Formula	Space group	System	Theory	Remark	Result
Ba₇B₄S₁₃	C2/c, No. 15	(110) surface, outermost layer a half-occupied layer of Ba₂S₂, subsurface S, from the bulk band edges	r2SCAN+rVV10	-	ionization energy 5.75 eV
Al2BiSb	I-42d	interstitial Bi, in the growth that favours it most	r2SCAN+rVV10 with HSE06 band edges	further charges may be stable	formation energy with Fermi level in mid gap 3.24 eV